With vdW-DF-cx, we obtain for orthorhombic Mo4 Nb1 Ti1 (Cmm2) a density of states within about 0.2 eV of the Fermi level of 0.844 states/eV per atom.

Calculations on V7Cr (I4/mmm) with r2SCAN-L yield a density of states within about 0.2 eV of the Fermi level of 1.642 states/eV per atom.

With PBEsol, we obtain for HfIrCu (Cmcm) a density of states within about 0.2 eV of the Fermi level of 0.558 states/eV per atom, a shear modulus (Hill average) of 71.74 GPa, a Young's modulus (Hill average) of 192.4 GPa, a Poisson's ratio (Hill average) of 0.341, a longitudinal speed of sound in a polycrystal of 4.418 km/s and a transverse speed of sound in a polycrystal of 2.172 km/s.

With vdW-DF-C09, we obtain for PtZn2 (P-3m1) a density of states within about 0.2 eV of the Fermi level of 0.421 states/eV per atom.

Calculations on hexagonal Cu2 Ga3 Sr1 (P6/mmm) with LDA yield a density of states within about 0.2 eV of the Fermi level of 0.273 states/eV per atom.

Calculations on orthorhombic Au1 Mo2 Pt1 (Cmmm) with r2SCAN yield a density of states within about 0.2 eV of the Fermi level of 0.851 states/eV per atom, a mean Fermi velocity of 3.871 10⁵ m/s, a Drude plasma energy (mean over directions) of 6.048 eV and a resistivity times mean free path, ρλ (mean over directions) of 7.854 10⁻¹⁶ Ω m².

With PBEsol, we obtain for tetragonal Ba1 Ge1 Si2 Zn1 (I$\bar{4}$m2) a density of states within about 0.2 eV of the Fermi level of 0.350 states/eV per atom, a Drude plasma energy (mean over directions) of 4.658 eV, a Drude plasma energy (in the basal plane) of 5.554 eV, a Drude plasma energy (along c) of 1.838 eV, a resistivity times mean free path, ρλ (mean over directions) of 17.02 10⁻¹⁶ Ω m² and a resistivity times mean free path, ρλ (in the basal plane) of 12.29 10⁻¹⁶ Ω m².

With mBEEF, we obtain for tetragonal Pt1 Rh2 Sc1 (P4/mmm) (P = 10 GPa) a density of states within about 0.2 eV of the Fermi level of 0.713 states/eV per atom and a mean Fermi velocity of 5.032 10⁵ m/s.

Calculations on WVC2 (Amm2) with PBEsol yield a density of states within about 0.2 eV of the Fermi level of 0.712 states/eV per atom, a shear modulus (Hill average) of 205.3 GPa, a Young's modulus (Hill average) of 515.3 GPa, a Poisson's ratio (Hill average) of 0.255, a longitudinal speed of sound in a polycrystal of 7.500 km/s and a transverse speed of sound in a polycrystal of 4.303 km/s.

Calculations on hexagonal Al3 Co2 Nb3 (P$\bar{6}$2m) with PBEsol yield a density of states within about 0.2 eV of the Fermi level of 0.715 states/eV per atom, a spin polarisation near the Fermi level of 0.81 %, a shear modulus (Hill average) of 77.21 GPa, a Young's modulus (Hill average) of 201.0 GPa, an elastic constant C11 of 269.1 GPa and an elastic constant C12 of 109.5 GPa.

Calculations on cubic Al1 Au1 Ni1 Ti1 (F$\bar{4}$3m) with PBEsol yield a density of states within about 0.2 eV of the Fermi level of 0.648 states/eV per atom, a mean Fermi velocity of 3.716 10⁵ m/s, a shear modulus (Hill average) of 25.69 GPa, a Young's modulus (Hill average) of 73.32 GPa, an elastic constant C11 of 174.5 GPa and an elastic constant C12 of 164.2 GPa.

Calculations on Sn3Si4C3 (R3m) (+2% biaxial strain in the (0001) plane) with AM05 (remark: doubtful) yield a density of states within about 0.2 eV of the Fermi level of 0.147 states/eV per atom.

Calculations on CaMgAu2 (P4/mmm) with PBEsol yield a density of states within about 0.2 eV of the Fermi level of 0.401 states/eV per atom, a mean Fermi velocity of 8.267 10⁵ m/s, a shear modulus (Hill average) of 27.74 GPa, a Young's modulus (Hill average) of 73.61 GPa, an elastic constant C11 of 87.62 GPa and an elastic constant C12 of 61.29 GPa.

Calculations on trigonal C1 Mo1 V1 (P31m) with WC yield a density of states within about 0.2 eV of the Fermi level of 0.607 states/eV per atom.

Calculations on PtCd2 (Cmcm) (on the lattice of PtAg2) with TM yield a density of states within about 0.2 eV of the Fermi level of 0.307 states/eV per atom.

With HSE06, we obtain for trigonal Cd2 Mg1 Sb2 (P$\bar{3}$m1) (at the lattice parameters of MgCd$_2$As$_2$) a density of states within about 0.2 eV of the Fermi level of 0.098 states/eV per atom.

Calculations on Ti2Ag3 (C2/m) with r2SCAN yield a density of states within about 0.2 eV of the Fermi level of 0.672 states/eV per atom, a spin polarisation near the Fermi level of 15.59 % and a largest spin moment on one atom of 1.387 μB.

Calculations on hexagonal Al1 Ge1 La1 (P$\bar{6}$m2) with MS1 yield a density of states within about 0.2 eV of the Fermi level of 0.181 states/eV per atom.

Calculations on tetragonal Pt3 Rh1 (P4/mmm) with r2SCAN yield a density of states within about 0.2 eV of the Fermi level of 1.748 states/eV per atom, a mean Fermi velocity of 3.414 10⁵ m/s, a Drude plasma energy (mean over directions) of 7.598 eV, a Drude plasma energy (in the basal plane) of 7.844 eV, a Drude plasma energy (along c) of 7.080 eV and a resistivity times mean free path, ρλ (mean over directions) of 3.965 10⁻¹⁶ Ω m².

Calculations on HfTa3C2As2 (P3m1) with LDA (VWN) yield a density of states within about 0.2 eV of the Fermi level of 0.247 states/eV per atom.

With LDA, we obtain for hexagonal S1 Sc2 (P6$_3$mc) a density of states within about 0.2 eV of the Fermi level of 0.866 states/eV per atom.

With r2SCAN, we obtain for tetragonal Ni1 Pt1 Ti1 Zn1 (I$\bar{4}$m2) a density of states within about 0.2 eV of the Fermi level of 0.432 states/eV per atom, a mean Fermi velocity of 1.907 10⁵ m/s, a Drude plasma energy (mean over directions) of 1.585 eV, a Drude plasma energy (in the basal plane) of 1.719 eV, a Drude plasma energy (along c) of 1.275 eV and a resistivity times mean free path, ρλ (mean over directions) of 64.23 10⁻¹⁶ Ω m².

With PBEsol, we obtain for cubic Co1 La3 Sn1 (Pm$\bar{3}$m) (+0.8% (111) biaxial strain) a density of states within about 0.2 eV of the Fermi level of 0.768 states/eV per atom, an energy relative to the unstrained cell of 1.210 meV/atom and a mean in-plane stress, positive in tension of 0.859 GPa.

Calculations on rhombohedral Ca2 Cu1 Zn3 (R$\bar{3}$m) with PBEsol yield a density of states within about 0.2 eV of the Fermi level of 0.544 states/eV per atom, a shear modulus (Hill average) of 30.39 GPa, a Young's modulus (Hill average) of 77.85 GPa, an elastic constant C11 of 101.7 GPa, an elastic constant C12 of 37.80 GPa and an elastic constant C13 of 37.67 GPa.